Simulation summary

SnNiCoSi [No. 99], (110) surface, 9.1-Å-thick slab | PBEsol | work function 4.60 eV
GeSi2N4 [No. 6], v_Ge (q = 0) (site 1 of 2), relative to the pure elements, supercell of 42 atoms | PBEsol | formation energy 9.39 eV
Ga2Al6P7N [No. 8] | PET-MAD-S 1.6+D3(BJ) (machine-learned potential) | bulk modulus 92 GPa
TeO2 [No. 19], (010) surface, 7.4-Å-thick slab | PBE | ionization potential 5.14 eV
InAl3Sb2As2 [No. 25], v_Al (q = 0) (site 3 of 3), supercell of 32 atoms | PBEsol | mean outward shift of the defect site's first shell of neighbours -0.309 Å | largest shift of a host atom 0.511 Å
Nb3Ta [No. 225], (110) surface, 9.3-Å-thick slab | PBE (remark: doubtful: it includes the strain energy of another functional's geometry) | surface energy 2.14 J/m2
Ga3AsP2 [No. 36], (100) surface, 5.8-Å-thick slab | PBEsol | electron affinity 4.58 eV
GeSi5 [No. 2], v_Si (q = 0) (site 5 of 5), Si-rich limit, 24-atom supercell | MACE-MPA-0 (machine-learned potential) (remark: doubtful: the cell, or its vacuum, may be too small for this result) | formation energy 2.89 eV
Ni3Co2Fe5 [No. 10], (110) surface, 6.4-Å-thick slab | PET-OMat-S (machine-learned potential) | surface energy 2.46 J/m2
ZrBr3 [P63/mcm], neutral B interstitial, 24-atom cell, Zr-rich | r2SCAN (remark: doubtful: it includes the strain energy of another functional's geometry) | formation energy 3.83 eV
Al3Ti3Si2C4 [No. 156], v_Al (q = 0) (site 2 of 3), supercell of 48 atoms | PBE | density of states within about 0.4 eV of the Fermi level 0.265 states/eV per atom
BaSb2 [No. 12], (010) surface, 12.9-Å-thick slab | PBEsol | density of states within about 0.2 eV of the Fermi level 0.510 states/eV per atom